Computed values

Crystal  Space group  System  Functional  Remark  Result
Zn₂Hg₂CdSe₅  R3m  -  vdW-DF2  -  computed energy gap 0.00 eV
LiO₂Br  Cmcm  -  rev-vdW-DF2  doubtful  hole effective mass mh* harmonically averaged over directions 3.227 m0
GaInAl₂Se₂S₂  Cm  ordered Cm structure with 67% unlike-atom pairs  r²SCAN+D3(BJ)  -  E_f -0.79 eV atom⁻¹
Ni₄Pd₃Fe  I4/mmm  -  DFT (LDA)  -  D(E) averaged from about 0.2 eV below to about 0.2 eV above EF 1.050 states/eV per atom; near-EF spin polarization -56.41 %; largest local spin magnetic moment μ_spin 2.896 μ_B
GaFe₅  P4/mmm  -  DFT-PBEsol  -  lowest optical-branch frequency at the BZ center (negative for an imaginary mode) 137.5 cm-1
Ni3In  Pm-3m  +5.4% shear strain between [110] and [001]  DFT (LDA)  -  D(E) averaged from about 0.2 eV below to about 0.2 eV above EF 1.090 states/eV per atom; average Fermi velocity 2.265 10⁵ m/s; near-EF spin polarization -39.56 %; largest local spin magnetic moment μ_spin 0.201 μ_B; ΔE vs. the undeformed cell 12.35 meV per atom; shear stress 5.993 GPa
Sc7Ni2Te2  Imm2  -3% uniaxial strain along [100]  DFT-r2SCAN  -  D(E) averaged from about 0.4 eV below to about 0.4 eV above EF 0.809 states/eV per atom; ΔE vs. the undeformed cell 6.573 meV per atom; uniaxial normal stress (compression negative) -3.373 GPa
Mg2ZnBN3  P63/mmc  -1.5% biaxial strain in the (0001) plane  DFT (LDA)  -  CBM effective mass 0.25 m0
Ni₃CoBa₂P₈  P-4m2  -  PBEsol+DMFT  -  largest persistent d-electron local moment in the paramagnet 0.198 μ_B; instantaneous d-shell moment (maximum over sites) 1.366 μ_B; quasiparticle mass enhancement 1/Z 1.199
TiFe4In  F-43m  -  MACE-MPA-0 (machine-learned potential)  -  arithmetic mean of the Voigt and Reuss shear moduli 71.87 GPa; Young's modulus E in the Hill approximation 185.1 GPa; stiffness matrix element C11 227.9 GPa; stiffness matrix element C12 103.7 GPa; stiffness matrix element C44 79.23 GPa; polycrystalline Poisson's ratio ν (Hill average) 0.287
D03 Mn₃Si  -  [111] axis strained uniaxially by -0.5%  DFT (LDA)  -  total magnetic moment per atom 0.36 μB per atom
AlAu₃  I4/mcm  -  DFT (LDA)  -  computed energy gap 0.00 eV
Sn₂CuAu₂Ni₃  Pm  [100] axis strained uniaxially by +1.2%  DFT-r2SCAN  -  computed energy gap 0.00 eV
Al₂InN₂As  P3m1  lattice fixed to that of GaAl₂N₂As  DFT-HSE06  -  D(E) averaged from about 0.4 eV below to about 0.4 eV above EF 0.195 states/eV per atom
BiLi  P6₃/mmc  -  DFT-r2SCAN  -  average Fermi velocity 6.793 10⁵ m/s
Nb₂SrO₆  P-31m  -  SevenNet-0 (machine-learned potential)  -  arithmetic mean of the Voigt and Reuss shear moduli 34.50 GPa; Young's modulus E in the Hill approximation 91.25 GPa; stiffness matrix element C11 182.8 GPa; stiffness matrix element C12 99.77 GPa; stiffness matrix element C13 52.18 GPa; stiffness matrix element C33 84.91 GPa